First-principles data

Task: estimate the r2SCAN+U fit to orders, Monte Carlo result for orthorhombic rubidium ferrite (Pna21) (transition: Néel).
Answer: T_N (fit to magnetic configurations) 821 K

Q: What does r2SCAN give for orthorhombic MgAl2SiN4 (Pmn21)?
A: The bulk modulus K is 199 GPa.

Task: estimate the r2SCAN+DMFT at 600 K with a fixed double counting result for monoclinic Nb5Mn4Pd (C2/m) (double counting: fixed, bands: r2scan, kelvin: 600).
Answer: magnetic-ion PDOS normalized to the total DOS at the poorer DMFT gap edge (0 when the gap is absent or determined by a wide band) 0.00 %

Task: estimate the r2SCAN+rVV10 result for trigonal MgPdInSb3 (P3m1).
Answer: crystallographic density D_x 6.22 g/cm3, formation energy with respect to competing phases 84 meV per atom, atomisation energy per atom 3.19 eV per atom and Fermi-level density of states 0.25 per eV per atom

Q: What does r2SCAN give for tetragonal HfMo2Mn (P4/nmm)?
A: The largest atomic magnetic moment is 3.42 μB, the saturation magnetisation μ_0M_s is 0.00 T, the absolute spin polarisation at the Fermi level is 0.00 % and the energy change from FM to the most stable non-FM ordering is -55 meV per magnetic atom.

Q: What does r2SCAN give for monoclinic TmPtScO5 (Cm)?
A: The formation enthalpy is -2.69 eV per atom.

Q: What does r2SCAN+rVV10 give for tetragonal WSbO5 (I-4m2)?
A: The crystallographic density D_x is 6.11 g/cm3, the formation energy with respect to competing phases is 219 meV per atom, the atomisation energy per atom is 5.42 eV per atom and the Fermi-level density of states is 0.08 per eV per atom.

Task: estimate the HSE06 result for trigonal thallous oxide (P-3m1).
Answer: calculated electronic band gap 0.83 eV

Q: What does r2SCAN give for orthorhombic scandium monoboride (Pnma)?
A: The calculated electronic band gap is 0.00 eV.

Q: What does PBEsol give for orthorhombic Lu3Be2Si3 (Cmcm)?
A: The total magnetic moment per atom is 0.00 μB per atom.

Q: What does r2SCAN give for Co4Ge5 (Pnma)?
A: The total magnetic moment per atom is 0.00 μB per atom.

Q: What does r2SCAN+U give for monoclinic In2TiF6 (C2/m)?
A: The crystallographic density D_x is 4.32 g/cm3.

Q: What does HSE06 give for monoclinic BaMnO2 (C2/c)?
A: The calculated min. direct gap is 1.71 eV and the calculated E_g^SOC is 1.53 eV.

Task: estimate the r2SCAN+U result for cubic HoCdMnScO6 (F-43m).
Answer: formation enthalpy -2.58 eV per atom

Q: What does r2SCAN+U give for triclinic Fe3Si4O12 (P-1)?
A: The largest atomic magnetic moment is 3.91 μB, the saturation magnetisation μ_0M_s is 0.00 T and the energy change from FM to the most stable non-FM ordering is -41 meV per magnetic atom.

Task: estimate the r2SCAN+U result for AgCo5O8 (I-4m2).
Answer: atomic volume 9.8 A^3/atom

Task: estimate the r2SCAN+U result for rhombohedral CoFe3In3O10 (R3m).
Answer: formation enthalpy -1.75 eV per atom

Q: What does PBEsol give for tetragonal CoZn2Sn (P42/mnm)?
A: The bulk modulus K is 99 GPa.

Q: What does r2SCAN give for SrGa2S4 (Ama2)?
A: The calculated electronic band gap is 3.20 eV.
When SrGa2S4 (orthorhombic, Fddd) is measured, the band gap is 4.4 eV.

Q: What does r2SCAN+rVV10 give for trigonal ZrTaV2Se6 (P-3c1) (remark: the magnetic order is undecided)?
A: The largest atomic magnetic moment is 2.14 μB, the saturation magnetisation μ_0M_s is 0.03 T, the absolute spin polarisation at the Fermi level is 61 % and the energy change from FM to the most stable non-FM ordering is -49 meV per magnetic atom.

Task: estimate the r2SCAN result for tetragonal Fe5AlB2 (I4/mcm).
Answer: crystallographic density D_x 6.68 g/cm3, formation energy with respect to competing phases 93 meV per atom, atomisation energy per atom 5.07 eV per atom and Fermi-level density of states 0.51 per eV per atom

Task: estimate the r2SCAN+rVV10 result for rhombohedral LaTiAs2 (R-3m).
Answer: calculated electronic band gap 0.00 eV

Q: What does r2SCAN give for monoclinic Cs3Au3Bi2 (P21/m)?
A: The total magnetic moment per atom is 0.00 μB per atom.

Task: estimate the r2SCAN+rVV10 result for rhombohedral V3AlBi (R3m).
Answer: formation enthalpy -0.18 eV per atom